r²SCAN gives NbPd₇(100) surface (I4/mmm) (5.9 Å thick layer) a mean nearest-neighbour (NN) spacing of 2.695 Å, a z_max − z_min of the slab's atomic positions of 4.021 Å and a shortest interatomic distance d_min of 2.628 Å.